Computed values

Within r²SCAN, the Ta-Nb-W-Ag compound Ta₂NbWAg₂ [Cmmm, No. 65] is found to have a density ρ of 13.48 g/cm3, a mean distance to the closest neighbouring atom of 2.751 angstrom, a lattice parameter a of 4.648 angstrom, a b lattice parameter of 13.99 angstrom, a cell parameter along the c axis of 3.238 angstrom and an average Ag-site bond length (14 nearest neighbors) of 3.043 angstrom.